Computed values

Task: estimate the r²SCAN result for an Al6NiCa(102) slab (P4/mmm, tetragonal) (terminated by Al over 2 Al).
Answer: specific surface energy 1.12 J/m²

Task: estimate the r²SCAN result for a Ga3Ca5(001) slab (I4/mcm, tetragonal) (terminated by a half layer of Ga over 2 Ca).
Answer: tensile surface stress τ averaged over in-plane directions -0.6 N/m

Task: estimate the r²SCAN result for a neutral titanium-site vacancy (VTi) in titanium monosulfide (TiS) (P-6m2, hexagonal) (Ti-rich).
Answer: E_form 2.94 eV

Q: What does r2SCAN+rVV10 with HSE06 band edges give for Te on W's site in Bi2WO4(TeO3)2 (C2/c)?
A: The full width at half maximum of the emission band at room temperature for electron capture at charge +1 is 0.64 eV.

Task: estimate the r2SCAN+rVV10 result for V2BaF12 (C2, monoclinic).
Answer: exfoliation energy 10.3 meV/Å^2, exfoliation energy 15 meV/atom, ionization potential (IP) of the isolated layer 10.40 eV, monolayer electron affinity 6.90 eV and layer thickness d (between outermost atomic centres) 7.74 Å

Q: What does r²SCAN give for the germanium–magnesium complex (GeGa–MgGa) in wurtzite gallium nitride?
A: The lowest obtained energy ΔE_min at 4.5 Å defect spacing and charge 0, measured from the closest-pair configuration is 0.17 eV.

Q: What does r2SCAN+rVV10 give for GaInGeF6 (P3m1, trigonal)?
A: The nearest-neighbour bond length d(Ga–F) is 1.84 Å, the nearest-neighbour bond length d(Ge–F) is 1.96 Å and the nearest-neighbour bond length d(In–F) is 2.38 Å.

Task: estimate the r2SCAN with HSE06 band edges result for a gallium-for-beryllium substitution (GaBe) in beryllium carbide (Be2C) (Fm-3m, cubic).
Answer: (1+/0) donor level above the valence band 1.89 eV and (1+/0) donor level below the conduction band 0.02 eV